Relaxed structures from a DFT study of these cases:
- an S vacancy with added F near the interface of h-BN on monolayer MoS2
- an S vacancy near the interface of h-BN on monolayer MoS2

They can include metastable forms and reference structures, such as a clean host or a free molecule. Learned potentials proposed many of the starting structures, and made any amorphous part.

A periodic cell (B126FMo26N126S51, charge -2, net moment 1 μB), relaxed in r2SCAN+rVV10:
330
Lattice="11.4384 0 0 0 19.8119 0 0 0 16.3476" pbc="T T T"
S 0.945 3.948 1.439
S 9.206 4.727 1.437
S 10.104 1.63 1.531
S 3.984 3.138 1.534
S 6.158 5.438 1.509
S 3.101 6.214 1.505
S 0.005 6.981 1.499
S 8.347 7.746 1.503
S 5.275 8.495 1.519
S 2.198 9.259 1.522
S 10.549 10.023 1.525
S 7.47 10.784 1.532
S 4.389 11.547 1.537
S 1.306 12.311 1.54
S 9.666 13.072 1.542
S 6.586 13.837 1.548
S 8.784 16.124 1.549
S 4.806 0.114 1.577
S 1.709 0.849 1.567
S 7.055 2.349 1.557
S 3.503 14.604 1.555
S 0.424 15.363 1.552
S 5.699 16.888 1.561
S 2.62 17.655 1.572
S 10.991 18.428 1.569
S 7.897 19.185 1.565
Mo 10.587 3.477 2.889
Mo 1.334 5.7 3.037
Mo 9.671 6.464 3.034
Mo 11.372 0.394 3.131
Mo 8.393 1.112 3.128
Mo 5.291 1.886 3.116
Mo 2.187 2.667 3.061
Mo 7.498 4.174 3.051
Mo 4.407 4.938 3.068
Mo 6.598 7.218 3.062
Mo 3.52 7.981 3.071
Mo 0.436 8.746 3.065
Mo 8.791 9.504 3.075
Mo 5.711 10.266 3.081
Mo 2.63 11.031 3.084
Mo 10.986 11.793 3.087
Mo 7.909 12.557 3.092
Mo 4.826 13.321 3.098
Mo 1.742 14.085 3.1
Mo 10.102 14.848 3.099
Mo 7.028 15.612 3.104
Mo 3.939 16.376 3.115
Mo 0.862 17.13 3.115
Mo 9.219 17.897 3.105
Mo 6.135 18.657 3.119
Mo 3.041 19.426 3.133
F 9.978 1.198 4.579
S 3.946 3.171 4.629
S 0.811 3.893 4.574
S 9.292 4.616 4.563
S 6.175 5.436 4.61
S 3.074 6.196 4.619
S 11.434 6.952 4.594
S 8.36 7.709 4.616
S 5.279 8.477 4.624
S 2.191 9.242 4.625
S 10.551 10.003 4.627
S 7.472 10.766 4.634
S 4.388 11.53 4.639
S 1.305 12.294 4.641
S 9.668 13.059 4.643
S 6.589 13.824 4.648
S 4.817 0.123 4.674
S 1.699 0.93 4.662
S 7.085 2.42 4.652
S 3.501 14.586 4.655
S 0.419 15.346 4.658
S 8.787 16.117 4.656
S 5.704 16.873 4.665
S 2.614 17.642 4.675
S 10.976 18.404 4.657
S 7.898 19.159 4.661
B 5.718 4.278 7.936
N 4.627 5.221 7.927
B 7.352 6.164 7.937
B 4.9 6.637 7.918
B 2.449 7.108 7.939
N 6.262 7.109 7.924
N 3.811 7.581 7.931
B 11.436 7.579 7.947
N 1.359 8.052 7.944
B 8.985 8.051 7.941
B 6.534 8.524 7.946
N 10.347 8.523 7.94
B 10.619 9.939 7.939
B 4.9 0.033 7.961
N 8.714 0.033 7.985
B 2.448 0.506 7.988
N 6.263 0.504 7.963
N 3.81 0.977 7.976
B 11.436 0.978 7.998
N 1.359 1.449 8.022
B 8.987 1.448 7.984
B 6.536 1.92 7.962
N 10.348 1.92 7.998
B 4.082 2.392 7.964
N 7.897 2.391 7.993
B 1.631 2.864 8.009
N 5.445 2.863 7.954
N 2.993 3.336 7.987
B 10.62 3.335 8.008
N 0.542 3.807 8.027
B 8.17 3.806 7.981
N 9.53 4.278 8.011
B 3.265 4.75 7.954
N 7.08 4.749 7.953
B 0.814 5.221 7.99
N 2.176 5.693 7.968
B 9.802 5.692 7.979
N 11.163 6.164 7.984
N 8.713 6.636 7.957
B 4.084 8.996 7.96
N 7.896 8.996 7.954
B 1.633 9.467 7.95
N 5.445 9.469 7.983
N 2.995 9.94 7.984
N 0.543 10.411 7.952
B 8.167 10.411 7.976
B 5.717 10.883 8.027
N 9.529 10.883 7.963
B 3.267 11.354 8.022
N 7.079 11.355 8.032
B 0.816 11.826 7.972
N 2.178 12.297 8.02
B 9.801 12.298 7.973
B 7.35 12.77 8.04
N 11.164 12.769 7.969
N 8.711 13.241 8.009
B 2.45 13.712 8.026
B 11.437 14.184 7.967
N 1.361 14.655 7.993
B 8.984 14.656 7.988
B 6.533 15.127 8.042
N 10.346 15.127 7.962
B 4.083 15.598 8.037
N 7.894 15.599 8.009
B 1.632 16.07 7.98
N 5.444 16.07 8.04
N 2.994 16.541 8.005
B 10.619 16.543 7.953
N 0.543 17.014 7.959
B 8.168 17.014 7.976
B 5.717 17.485 7.992
N 9.53 17.486 7.96
B 3.266 17.958 7.98
N 7.079 17.957 7.98
B 0.815 18.431 7.972
N 4.628 18.429 7.979
N 2.177 18.902 7.981
B 9.803 18.903 7.971
B 7.353 19.373 7.968
N 11.165 19.374 7.99
N 4.628 11.826 8.067
B 4.9 13.24 8.075
N 6.261 13.712 8.079
N 3.811 14.183 8.07
N 11.437 0.978 11.248
B 1.36 1.45 11.248
N 8.986 1.45 11.244
N 6.534 1.921 11.249
B 10.348 1.922 11.24
N 4.084 2.393 11.249
B 7.896 2.393 11.241
N 1.633 2.865 11.24
B 5.445 2.865 11.245
B 2.994 3.337 11.242
N 10.62 3.337 11.231
B 0.543 3.808 11.233
N 8.169 3.808 11.233
N 5.718 4.28 11.239
B 9.531 4.28 11.229
N 3.267 4.752 11.237
B 7.079 4.752 11.235
N 0.816 5.224 11.23
B 4.628 5.223 11.238
B 2.177 5.695 11.234
N 9.803 5.695 11.228
N 7.352 6.167 11.233
B 11.165 6.167 11.229
N 4.901 6.639 11.237
B 8.714 6.638 11.232
N 2.45 7.111 11.236
B 6.263 7.11 11.237
B 3.811 7.582 11.239
N 11.437 7.582 11.234
B 1.36 8.054 11.238
N 8.986 8.054 11.236
N 6.535 8.525 11.241
B 10.348 8.525 11.239
N 4.084 8.997 11.245
B 7.897 8.997 11.242
N 1.633 9.469 11.245
B 5.446 9.469 11.247
B 2.994 9.941 11.249
N 10.62 9.941 11.247
N 4.901 0.035 11.265
B 8.714 0.035 11.256
N 2.45 0.506 11.259
B 6.263 0.507 11.259
B 3.811 0.978 11.258
B 0.543 10.412 11.251
N 8.169 10.412 11.25
N 5.718 10.884 11.255
B 9.531 10.884 11.253
N 3.267 11.356 11.258
B 7.08 11.356 11.257
N 0.816 11.828 11.26
B 4.628 11.827 11.261
B 2.177 12.299 11.263
N 9.803 12.299 11.261
N 7.352 12.771 11.264
B 11.165 12.771 11.264
N 4.901 13.243 11.268
B 8.714 13.243 11.266
N 2.45 13.714 11.271
B 6.263 13.715 11.269
B 3.812 14.186 11.272
N 11.437 14.186 11.271
B 1.36 14.658 11.273
N 8.986 14.658 11.271
N 6.535 15.13 11.274
B 10.348 15.13 11.272
N 4.084 15.602 11.277
B 7.897 15.602 11.273
N 1.633 16.073 11.276
B 5.446 16.073 11.276
B 2.995 16.545 11.276
N 10.62 16.545 11.273
B 0.543 17.017 11.272
N 8.169 17.017 11.273
N 5.718 17.488 11.275
B 9.531 17.489 11.27
N 3.267 17.96 11.274
B 7.08 17.96 11.271
N 0.816 18.431 11.267
B 4.629 18.432 11.272
B 2.178 18.903 11.267
N 9.803 18.903 11.262
N 7.352 19.375 11.263
B 11.165 19.375 11.259
N 10.35 1.923 14.441
B 10.622 3.338 14.427
N 0.544 3.81 14.42
N 9.532 4.281 14.428
N 8.716 0.037 14.53
B 2.45 0.51 14.543
B 0 0.981 14.488
N 1.362 1.453 14.484
B 8.989 1.452 14.492
B 6.538 1.924 14.544
B 4.085 2.396 14.544
N 7.899 2.395 14.492
B 1.633 2.868 14.471
N 5.447 2.867 14.545
N 2.995 3.339 14.503
B 8.172 3.81 14.48
B 5.72 4.282 14.543
B 3.267 4.753 14.522
N 7.082 4.753 14.514
B 0.816 5.224 14.464
N 4.629 5.225 14.548
N 2.177 5.697 14.499
B 9.804 5.695 14.469
B 7.354 6.168 14.528
N 11.165 6.168 14.469
N 8.715 6.639 14.503
B 2.45 7.111 14.532
N 6.264 7.112 14.548
B -0.001 7.582 14.522
N 3.813 7.584 14.545
N 1.361 8.055 14.531
B 8.987 8.055 14.531
B 6.536 8.528 14.534
N 10.349 8.527 14.537
B 4.086 8.999 14.527
N 7.898 9 14.527
B 1.635 9.47 14.54
N 5.447 9.472 14.507
N 2.997 9.943 14.512
N 0.545 10.414 14.549
B 8.169 10.415 14.521
B 5.719 10.887 14.479
N 9.531 10.886 14.54
B 3.269 11.358 14.493
N 7.081 11.359 14.478
B 0.818 11.829 14.547
N 4.63 11.83 14.453
N 2.18 12.301 14.508
B 9.804 12.301 14.549
B 7.352 12.774 14.488
B 4.902 13.245 14.463
N 8.714 13.245 14.523
B 2.452 13.716 14.518
N 6.263 13.717 14.462
N 3.813 14.187 14.481
B 6.535 15.131 14.509
B 4.085 15.602 14.523
N 7.897 15.603 14.541
N 5.446 16.074 14.52
N 11.167 19.378 14.531
B 4.902 0.038 14.58
N 6.265 0.509 14.567
N 3.812 0.981 14.556
B 4.902 6.64 14.555
B 10.621 9.942 14.554
N 11.166 12.773 14.561
B 0 14.188 14.576
N 1.363 14.659 14.559
B 8.986 14.66 14.556
N 10.348 15.131 14.587
B 1.634 16.075 14.577
N 2.996 16.546 14.558
B 10.621 16.547 14.596
N 0.545 17.019 14.593
B 8.17 17.018 14.572
B 5.719 17.489 14.565
N 9.532 17.491 14.582
B 3.268 17.962 14.576
N 7.081 17.962 14.57
B 0.817 18.435 14.57
N 4.63 18.433 14.577
N 2.179 18.906 14.565
B 9.805 18.907 14.555
B 7.354 19.378 14.566

A periodic cell (B126FMo26N126S51, net moment 1 μB), relaxed in r2SCAN+rVV10:
330
Lattice="11.4384 0 0 0 19.8119 0 0 0 16.3476" pbc="T T T"
S 7.893 2.226 1.444
S 8.793 18.913 1.448
S 2.642 0.661 1.509
S 11.008 1.436 1.509
S 4.84 2.973 1.499
S 1.758 3.74 1.515
S 10.178 4.481 1.527
S 7.069 5.257 1.521
S 3.977 6.02 1.529
S 0.902 6.776 1.543
S 9.273 7.528 1.546
S 6.186 8.298 1.542
S 3.102 9.06 1.547
S 0.024 9.818 1.55
S 8.384 10.577 1.548
S 5.303 11.341 1.547
S 2.223 12.107 1.55
S 10.582 12.868 1.546
S 7.5 13.624 1.539
S 4.42 14.387 1.542
S 1.346 15.165 1.544
S 9.706 15.914 1.526
S 6.608 16.658 1.517
S 3.537 17.434 1.531
S 0.485 18.228 1.525
S 5.724 19.716 1.502
Mo 9.185 0.907 2.926
Mo 6.17 1.697 3.042
Mo 0.901 0.198 3.07
Mo 3.086 2.453 3.058
Mo 0.037 3.195 3.072
Mo 8.396 3.963 3.057
Mo 5.3 4.736 3.071
Mo 2.223 5.501 3.09
Mo 10.59 6.248 3.102
Mo 7.507 7.02 3.092
Mo 4.424 7.786 3.095
Mo 1.344 8.547 3.104
Mo 9.705 9.305 3.104
Mo 6.624 10.071 3.102
Mo 3.544 10.836 3.104
Mo 0.462 11.599 3.105
Mo 8.822 12.361 3.1
Mo 5.743 13.123 3.099
Mo 2.662 13.891 3.102
Mo 11.021 14.654 3.094
Mo 7.94 15.413 3.083
Mo 4.861 16.171 3.089
Mo 1.78 16.951 3.096
Mo 10.145 17.715 3.059
Mo 7.057 18.447 3.051
Mo 3.977 19.22 3.073
F 11.284 1.516 4.393
S 2.652 0.683 4.621
S 7.981 2.164 4.577
S 4.856 2.951 4.615
S 1.776 3.711 4.628
S 10.149 4.433 4.631
S 7.073 5.223 4.624
S 3.99 6 4.641
S 7.503 13.642 4.649
S 9.701 15.946 4.63
S 6.627 16.692 4.634
S 3.546 17.453 4.643
S 0.443 18.253 4.628
S 8.841 19.017 4.583
S 5.75 19.732 4.607
S 0.908 6.763 4.656
S 9.265 7.518 4.654
S 6.186 8.287 4.652
S 3.107 9.053 4.657
S 0.023 9.816 4.661
S 8.382 10.58 4.657
S 5.306 11.344 4.657
S 2.225 12.11 4.659
S 10.579 12.878 4.656
S 4.426 14.399 4.653
S 1.34 15.173 4.652
N 8.431 0.1 7.947
B 2.168 0.571 7.927
B 11.155 1.043 7.896
N 1.079 1.514 7.903
N 10.065 1.986 7.91
B 1.351 2.929 7.926
B 10.337 3.401 7.929
N 0.261 3.873 7.919
B 0.533 5.288 7.929
N 1.896 5.759 7.94
N 10.882 6.232 7.931
B 6.253 15.193 7.941
N 7.615 15.664 7.938
N 5.162 16.137 7.933
B 7.887 17.08 7.93
B 5.436 17.552 7.934
N 9.249 17.552 7.93
B 2.985 18.023 7.942
N 6.798 18.025 7.931
B 0.533 18.495 7.923
N 4.347 18.496 7.943
N 1.895 18.967 7.922
B 9.52 18.968 7.922
N 10.882 19.439 7.903
B 4.62 0.099 7.97
N 5.981 0.571 7.994
N 3.53 1.042 7.969
B 8.703 1.515 7.954
B 6.253 1.986 8.019
B 3.803 2.457 7.993
N 7.614 2.458 8.009
N 5.164 2.929 8.037
N 2.713 3.4 7.966
B 7.886 3.872 8.007
B 5.436 4.343 8.031
N 9.247 4.344 7.968
B 2.985 4.815 7.973
N 6.797 4.815 8.032
N 4.346 5.287 8.008
B 9.52 5.759 7.959
B 7.069 6.23 8.001
B 4.618 6.702 7.989
N 8.43 6.702 7.977
B 2.168 7.175 7.955
N 5.98 7.173 7.991
N 3.529 7.646 7.968
B 11.155 7.647 7.953
N 1.078 8.119 7.96
B 8.704 8.118 7.971
B 6.252 8.589 7.973
N 10.066 8.591 7.973
B 3.801 9.062 7.98
N 7.614 9.061 7.971
B 1.35 9.534 8.005
N 5.163 9.533 7.971
N 2.712 10.006 8.008
B 10.339 10.006 8.012
N 0.262 10.478 8.041
B 7.888 10.477 7.985
B 5.435 10.949 7.979
N 9.249 10.948 8.018
B 2.983 11.421 8.029
N 6.798 11.42 7.976
N 4.345 11.892 8.002
B 9.522 12.363 8.035
B 7.07 12.835 7.977
B 4.617 13.307 7.99
N 8.432 13.306 8.001
B 2.166 13.779 8.048
N 5.98 13.778 7.96
B 11.155 14.25 8.049
N 3.528 14.25 8.007
N 1.077 14.722 8.049
B 8.704 14.721 7.982
N 10.066 15.193 8.006
B 3.8 15.665 7.969
B 1.35 16.136 7.993
N 2.711 16.608 7.967
B 10.338 16.608 7.964
N 0.261 17.079 7.959
B 7.07 19.44 7.958
B 0.533 11.892 8.069
N 1.895 12.364 8.07
N 10.883 12.835 8.074
N 4.619 0.096 11.23
B 8.432 0.096 11.223
N 2.168 0.568 11.227
B 5.981 0.568 11.227
B 3.53 1.04 11.229
N 11.155 1.04 11.221
B 1.079 1.511 11.225
N 8.705 1.511 11.22
N 6.253 1.983 11.227
B 10.066 1.983 11.222
N 3.802 2.455 11.232
B 7.615 2.455 11.226
N 1.351 2.927 11.23
B 5.164 2.927 11.233
B 2.712 3.398 11.236
N 10.338 3.398 11.229
B 0.261 3.87 11.234
N 7.887 3.87 11.233
N 5.436 4.342 11.241
B 9.249 4.342 11.236
N 2.985 4.814 11.245
B 6.798 4.814 11.242
N 0.534 5.285 11.246
B 4.347 5.285 11.248
N 9.521 5.757 11.247
B 7.615 15.663 11.25
N 1.351 16.135 11.25
B 5.164 16.135 11.25
B 2.713 16.607 11.247
N 10.338 16.607 11.242
B 0.262 17.078 11.241
N 7.887 17.078 11.239
N 5.436 17.55 11.24
B 9.249 17.55 11.235
N 2.985 18.022 11.238
B 6.798 18.021 11.235
N 0.534 18.493 11.231
B 4.347 18.493 11.235
B 1.896 18.965 11.231
N 9.521 18.965 11.225
N 7.07 19.436 11.226
B 10.883 19.436 11.224
B 1.896 5.757 11.251
N 7.07 6.229 11.252
B 10.883 6.229 11.252
N 4.619 6.701 11.258
B 8.432 6.701 11.255
N 2.168 7.172 11.261
B 5.981 7.172 11.26
B 3.53 7.644 11.264
N 11.155 7.644 11.262
B 1.079 8.116 11.265
N 8.704 8.116 11.264
N 6.253 8.587 11.267
B 10.066 8.587 11.266
N 3.802 9.059 11.27
B 7.615 9.059 11.268
N 1.351 9.53 11.271
B 5.164 9.531 11.27
B 2.713 10.002 11.271
N 10.338 10.002 11.271
B 0.262 10.474 11.271
N 7.887 10.474 11.271
N 5.436 10.946 11.272
B 9.249 10.946 11.271
N 2.985 11.417 11.272
B 6.798 11.418 11.271
N 0.534 11.889 11.271
B 4.347 11.889 11.271
B 1.896 12.361 11.27
N 9.521 12.361 11.268
N 7.07 12.833 11.267
B 10.883 12.833 11.267
N 4.619 13.304 11.267
B 8.432 13.304 11.264
N 2.168 13.776 11.265
B 5.981 13.776 11.263
B 3.53 14.248 11.262
N 11.155 14.248 11.261
B 1.079 14.72 11.259
N 8.704 14.72 11.256
N 6.253 15.191 11.255
B 10.066 15.191 11.253
N 3.802 15.663 11.254
B 6.255 1.981 14.428
N 7.616 2.453 14.42
N 5.165 2.924 14.428
B 4.621 0.095 14.494
N 8.433 0.095 14.486
B 2.17 0.566 14.521
N 5.982 0.567 14.459
N 3.532 1.038 14.49
B 11.156 1.038 14.524
N 1.08 1.509 14.529
B 8.704 1.51 14.465
N 10.066 1.981 14.499
B 3.805 2.452 14.472
B 1.353 2.924 14.529
N 2.715 3.395 14.507
B 10.338 3.396 14.516
N 0.262 3.867 14.547
B 7.887 3.867 14.452
B 5.437 4.338 14.454
N 9.249 4.339 14.501
B 2.987 4.81 14.524
N 6.798 4.811 14.454
N 4.348 5.282 14.497
B 9.521 5.754 14.541
B 7.071 6.225 14.51
B 4.62 6.697 14.534
N 8.432 6.697 14.541
N 5.982 7.168 14.537
B 1.352 9.529 14.539
N 2.714 10.001 14.538
B 10.34 10.001 14.532
N 0.263 10.472 14.506
N 9.251 10.943 14.527
B 2.985 11.416 14.517
B 0.535 11.887 14.476
N 4.347 11.887 14.543
N 1.897 12.359 14.475
B 9.524 12.358 14.504
N 10.885 12.83 14.464
B 4.619 13.302 14.546
N 8.434 13.301 14.529
B 2.168 13.774 14.485
N 3.53 14.245 14.522
B 11.156 14.244 14.473
N 1.079 14.716 14.473
B 8.706 14.716 14.528
N 10.067 15.188 14.497
B 3.802 15.66 14.543
B 1.351 16.131 14.508
N 2.713 16.604 14.532
B 10.339 16.603 14.516
N 0.262 17.075 14.52
B 7.889 17.076 14.546
N 9.25 17.547 14.529
B 2.986 18.019 14.538
N 6.799 18.02 14.541
B 0.535 18.49 14.534
N 4.348 18.492 14.535
N 1.897 18.962 14.537
B 9.522 18.963 14.518
B 7.071 19.435 14.494
N 10.884 19.434 14.532
B 0.535 5.282 14.568
N 1.897 5.753 14.569
N 10.883 6.226 14.578
B 2.169 7.169 14.572
N 3.531 7.641 14.564
B 11.156 7.642 14.575
N 1.08 8.114 14.575
B 8.705 8.113 14.562
B 6.254 8.584 14.566
N 10.067 8.585 14.564
B 3.803 9.057 14.562
N 7.616 9.056 14.57
N 5.165 9.528 14.573
B 7.889 10.472 14.56
B 5.437 10.944 14.567
N 6.8 11.415 14.569
B 7.072 12.83 14.559
N 5.982 13.774 14.57
B 6.254 15.189 14.57
N 7.617 15.66 14.561
N 5.164 16.132 14.571
B 5.437 17.548 14.552

A periodic cell (B126FMo26N126S51, charge -1), relaxed in r2SCAN+rVV10:
330
Lattice="11.4384 0 0 0 19.8119 0 0 0 16.3476" pbc="T T T"
S 1.522 3.913 1.44
S 9.795 4.693 1.436
S 10.691 1.593 1.526
S 4.562 3.104 1.532
S 6.741 5.406 1.506
S 3.68 6.179 1.502
S 0.586 6.947 1.495
S 8.931 7.715 1.499
S 5.858 8.464 1.514
S 2.78 9.224 1.516
S 11.128 9.99 1.518
S 8.048 10.752 1.525
S 4.972 11.513 1.529
S 1.888 12.274 1.532
S 10.242 13.038 1.534
S 7.165 13.801 1.538
S 4.086 14.566 1.546
S 1.005 15.326 1.543
S 9.361 16.085 1.54
S 5.388 0.078 1.571
S 2.289 0.813 1.565
S 7.641 2.312 1.555
S 6.28 16.848 1.552
S 3.203 17.618 1.565
S 0.137 18.393 1.563
S 8.48 19.149 1.562
Mo 11.165 3.436 2.89
Mo 8.082 4.14 3.05
Mo 1.913 5.668 3.037
Mo 10.255 6.433 3.033
Mo 0.512 0.356 3.131
Mo 8.985 1.078 3.128
Mo 5.872 1.848 3.116
Mo 2.768 2.631 3.06
Mo 4.986 4.905 3.067
Mo 7.182 7.189 3.061
Mo 4.1 7.948 3.068
Mo 1.016 8.714 3.062
Mo 9.37 9.474 3.072
Mo 6.292 10.236 3.078
Mo 3.211 10.996 3.081
Mo 0.127 11.76 3.083
Mo 8.485 12.524 3.087
Mo 5.407 13.286 3.093
Mo 2.324 14.047 3.095
Mo 10.681 14.81 3.095
Mo 7.604 15.572 3.1
Mo 4.523 16.336 3.111
Mo 1.446 17.089 3.11
Mo 9.802 17.855 3.1
Mo 6.713 18.614 3.115
Mo 3.624 19.386 3.131
F 10.568 1.154 4.583
S 4.526 3.137 4.629
S 1.392 3.859 4.574
S 9.877 4.584 4.565
S 6.758 5.405 4.61
S 3.653 6.164 4.619
S 0.577 6.92 4.596
S 8.943 7.679 4.617
S 5.861 8.447 4.624
S 2.772 9.207 4.626
S 11.13 9.97 4.628
S 8.051 10.735 4.634
S 4.971 11.497 4.639
S 1.886 12.258 4.641
S 10.243 13.025 4.643
S 7.167 13.788 4.648
S 5.398 0.084 4.675
S 2.281 0.893 4.662
S 7.674 2.384 4.652
S 4.085 14.549 4.654
S 1 15.308 4.657
S 9.363 16.078 4.655
S 6.284 16.833 4.665
S 3.198 17.603 4.674
S 0.121 18.362 4.657
S 8.483 19.117 4.658
B 2.265 0.516 7.948
N 1.175 1.459 7.945
B 1.447 2.874 7.931
N 2.811 3.345 7.933
N 0.358 3.817 7.939
B 3.083 4.76 7.92
B 0.63 5.231 7.918
N 4.445 5.231 7.943
N 1.993 5.704 7.904
N 10.979 6.176 7.929
B 4.717 6.647 7.935
B 2.265 7.119 7.919
N 6.078 7.119 7.947
N 3.627 7.592 7.932
B 11.253 7.59 7.93
N 1.176 8.064 7.938
B 8.801 8.061 7.937
B 6.35 8.534 7.944
N 10.164 8.534 7.941
N 7.712 9.006 7.938
B 7.984 10.421 7.95
N 7.712 15.61 7.948
B 4.718 0.044 7.987
N 8.53 0.044 8.014
N 6.079 0.516 8.025
N 3.628 0.987 7.968
B 11.252 0.988 7.952
B 8.802 1.46 8.012
B 6.352 1.931 8.031
N 10.162 1.931 7.973
B 3.901 2.402 7.966
N 5.262 2.873 8.008
B 10.435 3.345 7.963
B 7.985 3.817 8.018
B 5.534 4.288 7.986
N 9.345 4.289 7.993
N 6.895 4.76 8.007
B 9.618 5.702 7.956
B 7.167 6.174 7.967
N 8.529 6.647 7.958
B 3.899 9.007 7.968
B 1.449 9.478 7.986
N 5.261 9.479 7.969
B 10.437 9.949 7.967
N 2.81 9.95 8.012
N 0.36 10.421 8.009
B 5.532 10.893 7.99
N 9.347 10.893 7.966
B 3.082 11.365 8.047
N 6.894 11.365 7.969
B 0.632 11.836 8.04
N 4.443 11.837 8.04
B 9.62 12.307 7.982
B 7.167 12.78 7.971
N 10.981 12.779 8.026
B 4.715 13.251 8.031
N 8.529 13.251 7.964
N 6.077 13.723 7.992
B 11.253 14.194 8.017
N 1.176 14.665 8.048
B 8.802 14.666 7.959
B 6.349 15.138 7.972
N 10.164 15.137 7.977
B 3.898 15.609 8.015
B 1.448 16.081 8.009
N 5.26 16.081 7.986
N 2.809 16.552 8.005
B 10.436 16.553 7.967
N 0.359 17.024 7.978
B 7.985 17.026 7.957
B 5.533 17.497 7.976
N 9.347 17.497 7.96
B 3.082 17.968 7.972
N 6.896 17.969 7.977
B 0.63 18.441 7.96
N 4.444 18.44 7.978
N 1.993 18.912 7.954
B 9.619 18.914 7.977
B 7.169 19.385 8.007
N 10.98 19.384 7.968
N 7.713 2.402 8.05
N 1.993 12.307 8.077
B 2.265 13.722 8.065
N 3.626 14.194 8.056
N 11.256 0.988 11.241
B 1.179 1.46 11.24
N 8.805 1.46 11.241
N 6.353 1.931 11.245
B 10.166 1.932 11.235
N 3.902 2.403 11.242
B 7.715 2.403 11.238
N 1.451 2.875 11.232
B 5.264 2.875 11.24
B 2.813 3.346 11.234
N 10.439 3.347 11.226
B 0.362 3.818 11.226
N 7.987 3.818 11.231
N 5.536 4.29 11.234
B 9.349 4.29 11.226
N 3.085 4.762 11.23
B 6.898 4.762 11.231
N 0.634 5.234 11.224
B 4.447 5.233 11.232
B 1.996 5.705 11.227
N 9.622 5.705 11.224
N 7.17 6.177 11.231
B 10.983 6.177 11.225
N 4.719 6.649 11.233
B 8.532 6.648 11.229
N 2.268 7.12 11.231
B 6.081 7.12 11.234
B 3.63 7.592 11.235
N 11.256 7.592 11.23
B 1.179 8.064 11.234
N 8.805 8.064 11.234
N 6.354 8.535 11.239
B 10.166 8.535 11.236
N 3.903 9.007 11.241
B 7.715 9.007 11.241
N 1.451 9.479 11.242
B 5.264 9.479 11.244
B 2.813 9.95 11.246
N 10.438 9.951 11.245
B 0.362 10.422 11.248
N 7.987 10.422 11.249
N 4.719 0.045 11.259
B 8.532 0.045 11.252
N 2.268 0.516 11.251
B 6.081 0.517 11.254
B 3.63 0.988 11.251
N 5.537 10.894 11.252
B 9.349 10.894 11.251
N 3.086 11.366 11.254
B 6.898 11.366 11.254
N 0.634 11.838 11.256
B 4.447 11.837 11.257
B 1.996 12.309 11.259
N 9.621 12.309 11.259
N 7.171 12.781 11.262
B 10.983 12.781 11.261
N 4.72 13.253 11.264
B 8.532 13.253 11.263
N 2.268 13.725 11.266
B 6.081 13.724 11.266
B 3.63 14.196 11.268
N 11.255 14.196 11.267
B 1.179 14.668 11.268
N 8.805 14.668 11.268
N 6.354 15.14 11.27
B 10.166 15.14 11.268
N 3.903 15.612 11.271
B 7.715 15.611 11.269
N 1.451 16.083 11.27
B 5.264 16.083 11.271
B 2.813 16.555 11.27
N 10.439 16.555 11.267
B 0.362 17.027 11.266
N 7.988 17.026 11.268
N 5.537 17.498 11.27
B 9.349 17.498 11.264
N 3.085 17.97 11.267
B 6.898 17.97 11.266
N 0.634 18.441 11.26
B 4.447 18.442 11.266
B 1.996 18.913 11.259
N 9.622 18.913 11.257
N 7.17 19.385 11.259
B 10.983 19.385 11.252
N 7.719 2.405 14.431
B 7.991 3.82 14.436
N 9.352 4.292 14.434
N 1.999 12.311 14.442
B 4.724 0.048 14.546
N 8.536 0.048 14.496
N 6.086 0.519 14.505
N 3.634 0.99 14.545
B 11.258 0.992 14.515
N 1.182 1.462 14.534
B 8.808 1.463 14.46
B 6.358 1.934 14.47
N 10.169 1.934 14.46
B 3.907 2.405 14.521
B 1.454 2.878 14.525
N 5.269 2.876 14.478
N 2.817 3.348 14.526
B 10.441 3.349 14.463
N 0.364 3.82 14.499
B 5.541 4.291 14.484
B 3.089 4.763 14.534
N 6.902 4.763 14.454
B 0.637 5.235 14.521
N 4.452 5.234 14.52
N 1.999 5.707 14.543
B 9.624 5.705 14.483
B 7.174 6.177 14.494
N 10.986 6.178 14.511
B 4.723 6.65 14.53
N 8.535 6.649 14.498
B 2.272 7.122 14.538
N 6.085 7.121 14.522
N 3.634 7.595 14.534
B 11.259 7.593 14.526
N 1.183 8.067 14.522
B 8.808 8.064 14.531
B 6.356 8.537 14.535
N 10.17 8.537 14.529
B 3.906 9.01 14.511
N 7.719 9.009 14.544
B 1.455 9.481 14.494
N 5.267 9.482 14.518
N 2.817 9.954 14.475
B 10.443 9.952 14.521
N 0.366 10.425 14.483
B 7.991 10.424 14.547
B 5.539 10.897 14.513
N 9.354 10.896 14.537
B 3.088 11.368 14.46
N 6.901 11.368 14.539
B 0.638 11.839 14.472
N 4.45 11.84 14.474
B 9.626 12.31 14.537
N 10.987 12.782 14.499
B 4.721 13.255 14.499
B 2.271 13.726 14.47
N 6.083 13.726 14.542
N 3.632 14.198 14.485
B 11.26 14.197 14.519
N 1.182 14.669 14.495
B 3.905 15.612 14.534
B 1.454 16.084 14.537
N 2.816 16.556 14.546
B 9.625 18.917 14.539
B 7.175 19.388 14.525
N 10.986 19.388 14.536
B 2.272 0.519 14.559
B 7.173 12.783 14.553
N 8.536 13.254 14.565
B 8.808 14.669 14.579
B 6.356 15.141 14.571
N 10.17 15.14 14.563
N 7.718 15.613 14.595
N 5.266 16.084 14.564
B 10.442 16.557 14.571
N 0.365 17.028 14.562
B 7.991 17.029 14.584
B 5.54 17.5 14.572
N 9.353 17.501 14.574
B 3.088 17.972 14.57
N 6.902 17.973 14.568
B 0.637 18.444 14.564
N 4.451 18.444 14.568
N 1.999 18.915 14.571
